WO2(C2H3O2)2(OH)(H2O)⁻ (aq), octahedral, singlet, ligand bound by 2 carboxyl O; ligand, in any protonation state: acetate by B3LYP-D4/C-PCM with 12 explicit outer waters => mean W–O_carboxyl distance 2.130 Å, average W=O bond length 1.746 Å, mean W–OH bond distance 1.911 Å, mean W–O(H2O) bond length 2.255 Å, number of hydrogen bonds donated to outer-sphere water molecules 2, nHB accepted from outer-shell waters 7